Calculated properties

[ωB97X-D3(BJ)] post-reaction complex of the ligand exchange ReCl₅ + Si₂H₆ → ReHCl₄ + SiH₃SiH₂Cl in the gas phase, spin multiplicity 3: Cl-Si Mayer bond order (additional bond between the two reactants) = 0.18, total Hirshfeld charge on the first reactant's atoms = -0.19 e, net spin population on the first reactant's atoms = 2.00